GeO2 in I41/amd by DD-RSH-CAM with spin-orbit coupling -> computed DD-RSH-CAM Eg(min. direct) − Eg(fundamental) 0.66 eV
orthorhombic B3Ba2Ca2ClO9Sr in C2221, no. 20 by DD-RSH-CAM with spin-orbit coupling -> computed DD-RSH-CAM Eg(min. direct) − Eg(fundamental) 0.09 eV